Calculations on Ge8SiC (Imm2) (+2.25% shear, axes [100] and [010]) with GFN1-xTB (tight binding) yield a density of states within about 0.2 eV of the Fermi level of 0.057 states/eV per atom, an energy relative to the unstrained cell of 1.045 meV/atom and a shear stress of 0.694 GPa.